Calculated properties

crystal	symmetry	system	theory	remark	result
tetragonal MnGaSi	I4/mmm	neutral V_{Ga} center, 30-atom cell	HSE06	-	D(E) averaged from about 0.4 eV below to about 0.4 eV above EF 0.266 states/eV per atom
orthorhombic HfZr6C2N5	Imm2	O_{C} center (next to 2 Hf and 4 Zr), 1 in 4	BEEF-vdW	-	D(E) averaged from about 0.4 eV below to about 0.4 eV above EF 0.297 states/eV per atom
D022 niobium trialuminide(100) surface	I4/mmm	5.7 Å film	SevenNet-0 (machine-learned potential)	-	E_surf 1.5 J/m2
La2Y2Sb3Bi	I4/mmm	-	MACE-MPA-0 (machine-learned potential)	-	single-crystal elastic constant C44 20.96 GPa; highest Γ-point phonon frequency of the simulation cell 148.3 cm⁻¹; La4Sb3Bi–Y4Sb3Bi mixing energy (I4/mmm endmembers as reference) 27.44 meV per atom; ν (Hill average) 0.250; polycrystalline longitudinal elastic wave velocity vl 3.814 km/s; isotropic aggregate VS 2.202 km/s
tetragonal Sr2CuNi3Sb4	P-4m2	neutral V_{Ni} center (5-fold site), 30-atom cell	PBEsol	-	D(E) averaged from about 0.4 eV below to about 0.4 eV above EF 0.485 states/eV per atom
PdNiAu6	I4/mmm	(100) surface, 8.1 Å film	PBEsol	doubtful	D(E) averaged from about 0.2 eV below to about 0.2 eV above EF 0.661 states/eV per atom
Pt3Ni5	R3m	Ag substituting for Ni (site 3 of 5), 20% Ag	PBEsol	-	unit-cell edge length a 2.680 angstrom; lattice parameter c 50.85 angstrom; average distance from the dopant site to its 12 nearest neighbors 2.682 angstrom; change in cell volume per atom 5.406 %
SrPt5	P6/mmm	neutral Ar interstitial, 36-atom cell	r²SCAN	-	largest displacement magnitude among host-lattice atoms 0.501 angstrom